Calculated properties

C (space group Fd-3m), interstitial Ni, in the lowest form on its migration path by PBEsol (remark: the same calculation in r2SCAN missed its lab check) → Ω_rel at q = 0 15.3 Å^3
uncovered (111) face of copper, Si atom (bonded to 3 H and N, and to 3 Cu of the surface; one of 2 alike) of intact adsorbed trisilylamine, surface coverage 1.14 nm⁻² by r2SCAN ΔSCF on r2SCAN+rVV10 geometries (remark: its lab check passed, but had no case like this) → Si 2p3/2 binding energy (referenced to the Fermi level, calibrated to one measured line) 100.83 eV
solute nitrogen at the asymmetric (10 -6 -4 1)/(8 -6 -2 -9) interface between two hcp ruthenium grains misoriented by 70°, lowest-energy configuration found, 3.97 solute atoms/nm² by PBEsol + Landauer transport (remark: the same calculation in r2SCAN missed its lab check on pure metals' clean boundaries; the solute changed the boundary's structure; a lower structure may exist) → solute-induced increase in specific grain boundary resistance 0.078 fΩ m², specific resistance 0.841 fΩ m², mean probability of electron backscattering into the (10 -6 -4 1) grain for incidence from that grain 54.1 %, mean probability of electron backscattering into the (8 -6 -2 -9) grain for incidence from that grain 59.7 %, specific Landauer conductance (per unit area) 0.6767 ×10¹⁵ S/m²
clean (110) facet of W, reaction Mo(NtBu)2(NMe2)2 → Mo(NtBu)(NMe2)2* + NtBu* (Mo(NtBu)2(NMe2)2 = bis(tert-butylimido)bis(dimethylamido)molybdenum) at a full inhibitor layer of acetic acid (bound by AcOH → C2H3O2* + ½ H2; 7.4 per nm²), less one molecule per cell,, surface cell area 1.48 nm², p = 10 Pa by transition-state theory on rev-vdW-DF2//r2SCAN+rVV10 (remark: not checked against measurements; a surface atom is drawn up, over an unknown barrier; from a constrained structure, not a true saddle; the inhibitors move aside, over an unknown barrier; with estimated vibrations) → log10 of the first-order rate constant for reaction of the adsorbed species, in s⁻¹, at 250 °C -73.2
a Si dangling bond (backed by three O) near the interface of SiO2 on Si0.75Ge0.25(001) strained to Si, 3.6 Å into the amorphous SiO2 from interface 2, total charge 0, reaction: Si-H + H2O → Si-OH + H2 by r2SCAN+rVV10 + transition-state theory with a kT/h prefactor (remark: one path at one site in one model; the products have a lower arrangement; not checked against measurements) → log10 of the ZPE-corrected reverse rate constant in s⁻¹ at 125 °C -12.6, log10 of the ZPE-corrected reverse rate constant in s⁻¹ at 400 °C -2.0
ferroelectric LiNbO3 (space group R3c), interstitial Cr, in the growth that favours it most, with chemical potentials relative to the elements of -0.8 eV for Cr by r2SCAN with HSE06 band edges (remark: a lower state may be missing; an unsure finite-size correction; the guest may have taken a host atom's site; not checked against measurements) → E_f(q = +6, E_F = E_VBM) -15.05 eV, E_f(q = +5, E_F = E_VBM) -13.75 eV, E_f(q = +4, E_F = E_VBM) -12.32 eV
H2O2 adsorbed on bare Rh(111), coverage 1.01 per nm², intact by RPBE (remark: the same calculation in r2SCAN+rVV10 missed its lab check; at best metastable, as a reacted form is lower in r2SCAN+rVV10) → adsorption energy E_ads (negative = exothermic) -0.13 eV
amorphous In-Ga-Zn oxide (In:Ga:Zn = 5:1:3), O atom (bonded to 3 In and 1 Zn; 3.32 Å from the defect) at interstitial H (charge +1; as a hydroxyl; nearest metals Zn at 2.2 Å, Ga at 2.5 Å, In at 2.7 Å, In at 2.7 Å and In at 2.7 Å) by r2SCAN (remark: not checked against measurements; a learned potential made the glass; the structure isn't a minimum in HSE06; without the cell's charged background, about 0.2 eV higher per unit of positive charge; with the core hole its sign may differ) → initial-state O 1s core-level binding energy shift relative to the O average in the defect-free film 0.20 eV, initial-state chemical shift of the O 1s XPS binding energy from the same atom's defect-free value 0.22 eV
Si2N2O (space group Cmc21), vacancy of Si, net spin 1 μB at charge -1 and 0 μB at charge -2, in a metastable form at charge -1 by r2SCAN (remark: one charge is never the lowest (negative U); such values missed their lab check) → ΔE_rel at q = -1, initial geometry q = -2 0.58 eV, Huang–Rhys factor in charge state -1, starting from the geometry of charge state -2 8.0, effective vibrational quantum ħΩ at charge -1 along the generalized coordinate Q between charge states -1 and -2 55 meV, ΔE_rel at q = -2, initial geometry q = -1 1.08 eV, Huang–Rhys factor in charge state -2, starting from the geometry of charge state -1 15, effective vibrational quantum ħΩ at charge -2 along the generalized coordinate Q between charge states -1 and -2 63 meV
gas-phase reaction Hf(CH3)2Cp2 + SiF(OH)(OSiH3)2 → Hf(OSiF(OSiH3)2)(CH3)Cp2 + CH4, second reactant: a molecular model of a silanol beside a fluoride; surface modeled: silica by r2SCAN-D4//ωB97X-D3(BJ) (remark: not checked against measurements) → enthalpy of reaction at 298 K -209.5 kJ/mol
cobalt disilicide (space group Fm-3m, cubic), isolated 0.61 nm thick (111) slab, 6 atomic layers thick, terminated on each side by Si 0.77 Å above the next Co plane before relaxation, ordered top-side N adsorption at 8.2×10¹⁴ atoms/cm² by RPBE on rescaled r2SCAN geometries → electronic density of states D(E_F) per atom of the conducting material 0.527 states/(eV atom)
AlCl3 adsorbate on a clean TiN(100) substrate, adsorbed as the whole molecule, 0.86 per square nanometre by r2SCAN+rVV10 (remark: this method missed its lab check) → adsorption energy E_ads, with ½ E(Al2Cl6) as the adsorbate reference -2.29 eV
H-terminated Si(001)-(2×1) under +1.5% biaxial strain, reaction H* + H* → H2(g) (recombinative desorption) with one atom from each of two neighbouring top atoms that aren't dimerised (SiH-H and SiH-H), slab model with a 2.44 nm² lateral cell by transition-state theory on RPBE//r2SCAN+rVV10 (remark: r2SCAN+rVV10 missed its lab check on barriers; a lower path may exist) → common logarithm of the reaction rate constant over the barrier (s⁻¹) at T = 400 °C -3.7, common logarithm of the reaction rate constant over the barrier (s⁻¹) at T = 600 °C 0.7, common logarithm of the reaction rate constant over the barrier (s⁻¹) at T = 800 °C 3.5, common logarithm of the reaction rate constant over the barrier (s⁻¹) at T = 1000 °C 5.4
gas-phase reaction MoO2F2 + CH3OH → MoO2(CH3O)F + HF by PBE0-D3(BJ)//ωB97X-D3(BJ) (remark: the same calculation in ωB97M-V missed its lab check on activation energies) → enthalpy of activation at 298 K (singlet pathway, from separated reactants) 4.7 kJ/mol
WN (space group Pm-3m), Ti migration by the interstitial mechanism by r2SCAN → QTAIM charge of Ti in the ground-state configuration 1.81 e, magnetic moment of Ti in the lowest-energy state 0.0 μ_B, ground-state relaxation volume 7.8 Å^3, closest Ti-N contact in the lowest-energy structure 2.07 Å
a-SiO2 in the dried state (surface concentration of free OH: 1.4/nm²) with Si sites that are strained and exposed, BCl3 adsorbed, 1.45 nm² of surface per supercell by r2SCAN+rVV10 (remark: one patch of a glass that a learned potential made; the slab has a lower form) → adsorption-induced change in cell dipole moment, positive with the positive end outward -0.19 e Å, ΔZPE for adsorption 0.04 eV, adsorption entropy from harmonic vibrational frequencies at 250 °C and 1 bar -166 J/(mol K)